Computed values

BaIrO3 (barium iridate) (space group C2/c, No. 15), Sc-for-Ba substitution (Sc_Ba) (10-fold site), 1 in 6 | DFT-PBEsol | DOS near EF (about ±0.4 eV): 0.563 states/eV per atom
Ga2Al2N3P (space group R3m), neutral P-on-Ga antisite (next to 1 N), 32-atom cell | DFT (LDA) | DOS near EF (about ±0.4 eV): 0.051 states/eV per atom
pyrochlore Ca2Ru2O7, Li-for-Ca substitution (Li_Ca), 1 in 8 | DFT-HSE06 (remark: doubtful: the cell isn't fully relaxed) | DOS near EF (about ±0.4 eV): 0.360 states/eV per atom
PtAuAg2 (space group Pmm2, No. 25), Ni-for-Ag substitution (Ni_Ag) (next to 6 Ag, 4 Au and 2 Pt), 1 in 16 | DFT-r2SCAN | DOS near EF (about ±0.4 eV): 0.451 states/eV per atom
Nb2WMoSe8 (space group P3m1), Bi substituting for Nb (site 1 of 2), 1 in 8 | rVV10 | DOS near EF (about ±0.4 eV): 0.368 states/eV per atom
Sr2NbO4 (space group I4/mmm), neutral Ar interstitial, 35-atom cell | DFT-HSE06 | DOS near EF (about ±0.4 eV): 0.291 states/eV per atom
ZrPtGa (space group P63/mmc), neutral Zr-on-Pt antisite, 36-atom cell | DFT-PBEsol | DOS near EF (about ±0.4 eV): 0.561 states/eV per atom
FeSi2 (iron disilicide) (space group P4/mmm, No. 123), Ag-for-Si substitution (Ag_Si), 1 in 16 | DFT-HSE06 | DOS near EF (about ±0.4 eV): 0.141 states/eV per atom
Sr2CuO2Cl2 (strontium copper oxychloride) (space group I4/mmm, No. 139), I-for-Cl substitution (I_Cl), 1 in 10 | DFT-HSE06 | DOS near EF (about ±0.4 eV): 0.094 states/eV per atom
Nb3S4 (space group P6_3/m, No. 176), Br-for-S substitution (Br_S) (6-fold site), 12.5% Br | DFT-HSE06 | DOS near EF (about ±0.4 eV): 0.174 states/eV per atom
Rh2Ni2AsP (space group P4mm, No. 99), neutral Rh antisite on the As site (Rh_As), 24-atom cell | DFT-r2SCAN (remark: doubtful: the average over energy may be far from the value at the Fermi level itself, and can even change the other way) | DOS near EF (about ±0.4 eV): 0.547 states/eV per atom
SrCaSi2N2 (space group P2_1/m, No. 11) | DFT (LDA) | DOS near EF (about ±0.4 eV): 0.138 states/eV per atom
Mg8LaZn4 (space group C2/m, No. 12), Li-for-Mg substitution (Li_Mg) (12-fold site), 1 in 16 | MS0 (remark: doubtful) | DOS near EF (about ±0.4 eV): 0.353 states/eV per atom
Mg3Y2CuAu (space group Amm2, No. 38) | HISS+SOC | DOS near EF (about ±0.4 eV): 0.440 states/eV per atom | mixing enthalpy with respect to Cmmm Mg3Y2Cu2 and Cmmm Mg3Y2Au2: -11.74 meV/atom
Ta4CN3 (space group P-6m2) | BLYP | DOS near EF (about ±0.4 eV): 0.356 states/eV per atom
LiBa4Ru3O12 (space group Im-3m, No. 229) | DFT-PBEsol (remark: not the ground state) | DOS near EF (about ±0.4 eV): 0.600 states/eV per atom | spin polarisation near the Fermi level: 27.45 % | largest atomic spin magnetic moment: 0.499 μ_B
TaNbSn4 (space group I4/mcm), neutral Nb-on-Sn antisite, 24-atom cell | DFT-PBEsol | DOS near EF (about ±0.4 eV): 0.620 states/eV per atom
Zr2BiAs (space group P63/mmc), In substituting for Bi, 1 in 8 | DFT-HSE06 | DOS near EF (about ±0.4 eV): 0.365 states/eV per atom
Sc3NbO (space group R-3m, No. 166), Bi-for-Nb substitution (Bi_Nb), 1 in 7 | DFT-r2SCAN | DOS near EF (about ±0.4 eV): 0.823 states/eV per atom
Au6CuAl2 (space group Fmmm, No. 69) | r2SCAN+SOC | DOS near EF (about ±0.4 eV): 0.289 states/eV per atom
Sc4PdNi2Zn (space group R-3m, No. 166), Ti-for-Sc substitution (Ti_Sc) (next to 4 Ni, 1 Pd and 3 Zn), 1 in 16 | r2SCAN+rVV10 | DOS near EF (about ±0.4 eV): 0.699 states/eV per atom
Hf2NbS3Te3 (space group P3m1), Sb substituting for Te (site 2 of 3), 1 in 12 | r2SCAN+D3(BJ) | DOS near EF (about ±0.4 eV): 0.423 states/eV per atom
A15 Ta3Au (space group Pm-3n, No. 223), Ir-for-Au substitution (Ir_Au), 1 in 8 | DFT-r2SCAN | DOS near EF (about ±0.4 eV): 1.001 states/eV per atom
VSn3S8 (space group R-3m, No. 166), neutral interstitial Cu (Cu_i), 24-atom cell | DFT-HSE06 | DOS near EF (about ±0.4 eV): 0.364 states/eV per atom | spin polarisation near the Fermi level: 45.42 % | net spin magnetisation per cell: 3.003 μ_B | largest atomic spin magnetic moment: 1.762 μ_B